Computed values

r2SCAN meta-GGA predicts that crystalline MoWN2 on amorphous ZrO2 (remark: a learned potential made the glass) has a separated-electrode WF of 3.768 eV and a work of separation with slabs frozen at the interface geometry of 2.426 J/m2.

r2SCAN meta-GGA gives largely disordered Zr3Tl on amorphous HfO2 with 7 O/nm² between them (remark: a learned potential made the glass) a separated-electrode WF of 3.739 eV.

r2SCAN+rVV10 predicts that rhombohedral Ga2O3(01-12) with an orthorhombic Si2N2O(110) overlayer has an ideal work of separation (W_sep) of 3.00 J/m2, a shortest interfacial contact distance of 1.67 Å and an interface dipole potential step ΔV of 0.82 eV.

r2SCAN meta-GGA gives HfO2 with a crystalline VZrC2 overlayer, interfacial oxygen 4.5 nm⁻² (remark: a learned potential made the glass) a separated-electrode WF of 4.665 eV.

r2SCAN+rVV10 predicts that tetragonal Dy2O2Te(103) with a MAX-phase Ti2AlN(0001) overlayer (remark: this method failed a lab check: work of separation) has an ideal work of separation (W_sep) of 2.21 J/m2.

r2SCAN+rVV10 with HSE06 band edges predicts that defect chalcopyrite ZnIn2Se4(100) with a SiO2(110) (I-42d) overlayer has a valence band offset Ev(SiO2) − Ev(ZnIn2Se4) of -4.25 eV and a conduction band offset Ec(SiO2) − Ec(ZnIn2Se4) of 1.76 eV.

r2SCAN+rVV10 gives cubic HfB12(111) with a cubic HfRu(111) overlayer a shortest interfacial contact distance of 2.06 Å.

r2SCAN+rVV10 predicts that cubic LaZn(100) with a tetragonal CuAl2(211) overlayer has an ideal work of separation (W_sep) of 2.48 J/m2, a shortest interfacial contact distance of 2.43 Å and a contact potential of 0.19 eV.

r2SCAN+rVV10 predicts that monoclinic TiO(201) with a cubic YZn(110) overlayer has an ideal work of separation (W_sep) of 2.43 J/m2, a shortest interfacial contact distance of 2.32 Å and a contact potential of 0.82 eV.

HSE06 + SOC gives AlAs/AlAs0.25P0.75 on GaAs(001) a conduction band offset Ec(AlAs0.25P0.75) − Ec(AlAs) of -0.348 eV, a valence band offset Ev(AlAs) − Ev(AlAs0.25P0.75) of 0.247 eV, a computed band gap Eg of AlAs of 1.971 eV and a computed band gap Eg of AlAs0.25P0.75 of 1.870 eV.

r2SCAN+rVV10 with HSE06 band edges gives Fm-3m CoSi2(111) on P42/mnm CoF2(100) (remark: this method failed a lab check: a barrier's change between two metals on one substrate) an n-type SBH of 2.21 eV and a p-type SBH of 2.76 eV.

r2SCAN+rVV10 with HSE06 band edges predicts that rhombohedral Ba3As2O8(01-12) with a cubic GaN(110) overlayer has a valence band offset Ev(GaN) − Ev(Ba3As2O8) of 2.34 eV and a conduction band offset Ec(GaN) − Ec(Ba3As2O8) of -0.92 eV.

HSE06 hybrid DFT predicts that graded SiO2/Si(001) interface containing interstitial chlorine (1.69×10¹⁴ per cm²) (remark: another sort of site lies lower; energies inside the insulator are largely the cost of charging the slab; a lone dopant may differ; an idealized interface; this method failed its lab check) has a ΔE (interstitial in Si bulk minus main interface site) of 2.28 eV, a ΔE_site (O-substitutional, at interface, main interface site = 0) of -0.19 eV and an energy change on moving from the main interface site to an interstitial site in the interface of 0.00 eV.

r2SCAN+rVV10 predicts that tetragonal PrOBr(001) with an orthorhombic AgCuS(010) overlayer has an ideal work of separation (W_sep) of 0.44 J/m2, a shortest interfacial contact distance of 3.22 Å and an interface dipole potential step ΔV of -0.36 eV.

r2SCAN+rVV10 with HSE06 band edges gives cubic CdTe(110) with a cubic RuSi(110) overlayer a valence band offset Ev(RuSi) − Ev(CdTe) of 1.09 eV and a conduction band offset Ec(RuSi) − Ec(CdTe) of 0.50 eV.

r2SCAN with HSE06 band edges predicts that GaN(10-10) with a ZrZn2 overlayer (remark: this method failed its lab check) has an n-type SBH of 0.76 eV and a p-type SBH of 2.39 eV.

r2SCAN meta-GGA gives crystalline WZrC2 on amorphous ZrO2 (remark: a learned potential made the glass) a separated-electrode WF of 3.274 eV and a work of separation with slabs frozen at the interface geometry of 1.990 J/m2.

r2SCAN with HSE06 band edges gives crystalline Zr3HfN4 on amorphous ZrO2 with 2 O/nm² between them (remark: a learned potential made the glass; doubtful) a p-type SBH of 4.086 eV.

r2SCAN+rVV10 predicts that hexagonal BN(0001) with a cubic Li3Sb(111) overlayer has an ideal work of separation (W_sep) of 0.30 J/m2, a shortest interfacial contact distance of 2.50 Å and an interface dipole potential step ΔV of 0.74 eV.

r2SCAN+rVV10 with HSE06 band edges gives cubic ZnS(110) with a TiO2(101) (I41/amd) overlayer a valence band offset Ev(TiO2) − Ev(ZnS) of -2.12 eV and a conduction band offset Ec(TiO2) − Ec(ZnS) of -1.93 eV.

dielectric-dependent PBE0 gives amorphous Zr0.9Zn0.1O1.38N0.35 on Si (remark: a learned potential made the glass; this method failed its lab check) a computed insulator bandgap Eg of 4.169 eV.

r2SCAN+rVV10 predicts that the Ti(10-10)–HfSe2 monolayer interface (remark: the sheet didn't stay whole) has an unrelaxed interfacial cleavage energy of 2.689 J/m2, an equilibrium interlayer distance deq of 1.665 Å, a work function Φ of the contact of 3.947 eV and a change in vacuum level upon adsorption of the 2D material of 0.970 eV.

r2SCAN meta-GGA gives C substituting for Si at the C54-TiSi2(010)/Si(001) interface (1.35×10¹⁴ per cm²) (remark: another sort of site lies lower; the contact is strongly strained; an idealized interface; this method failed its lab check) an energy of segregation from the silicon interior to the interface of -1.01 eV, a segregation energy from bulk C54-TiSi2 of -2.82 eV and a ΔE(Si → C54-TiSi2) for the dopant, bulk to bulk of 1.82 eV.

r2SCAN+rVV10 gives orthorhombic LiC(011) with a hexagonal LaZn5(10-10) overlayer (remark: this method failed a lab check: work of separation) an ideal work of separation (W_sep) of 0.98 J/m2.

r2SCAN+rVV10 with HSE06 band edges gives a fcc Pt(100)/tetragonal HgCdTe2(001) [zincblende (100)] Schottky contact (remark: this method failed a lab check: a barrier's change between two metals on one substrate) an n-type SBH of -0.03 eV and a p-type SBH of 0.46 eV.

r2SCAN+rVV10 gives orthorhombic BaAg2(011) with a cubic NbO(100) overlayer an ideal work of separation (W_sep) of 1.44 J/m2, a shortest interfacial contact distance of 2.70 Å and a contact potential of 1.16 eV.

r2SCAN+rVV10 gives the Mo(110)/Al-ended 211 MAX-structured V2AlC(0001) interface (remark: this method failed its lab check) a separation work of 4.70 J/m2, a work of adhesion (lesser of the work of separation and twice the metal surface energy) of 4.70 J/m2 and a Young contact angle θY of 67 °.

r2SCAN+rVV10 predicts that P-6m2 ZrTe(10-10) on I-4 ZnAl2Te4(100) (remark: this method failed a lab check: work of separation) has an ideal work of separation (W_sep) of 0.15 J/m2.

r2SCAN+rVV10 gives tetragonal CuAl2(110) with a tetragonal TaAs(001) overlayer an ideal work of separation (W_sep) of 1.64 J/m2, a shortest interfacial contact distance of 2.62 Å and a contact potential of -0.13 eV.

HSE06 + SOC gives the AlGaN (Al fraction 0.375)/AlGaN (Al fraction 0.5) heterojunction, (0001) orientation, at the in-plane lattice constant of GaN (remark: this method failed a lab check: barrier for holes) a valence band offset Ev(Al0.375Ga0.625N) − Ev(Al0.5Ga0.5N) of 0.076 eV.

r2SCAN+rVV10 with HSE06 band edges gives tetragonal InGaP2(100) [zincblende (110)] with a CaFe2O4-type SrY2O4(001) overlayer a valence band offset Ev(SrY2O4) − Ev(InGaP2) of -2.55 eV and a conduction band offset Ec(SrY2O4) − Ec(InGaP2) of 0.97 eV.

HSE06 + SOC gives the AlAsP (P fraction 0.4375)/Al0.8125Ga0.1875As0.5625P0.4375 heterojunction, (001) orientation, at the in-plane lattice constant of GaAs a conduction band offset Ec(Al0.8125Ga0.1875As0.5625P0.4375) − Ec(AlAs0.5625P0.4375) of 0.096 eV, a valence band offset Ev(AlAs0.5625P0.4375) − Ev(Al0.8125Ga0.1875As0.5625P0.4375) of -0.115 eV, a computed band gap Eg of AlAs0.5625P0.4375 of 1.914 eV and a computed band gap Eg of Al0.8125Ga0.1875As0.5625P0.4375 of 1.895 eV.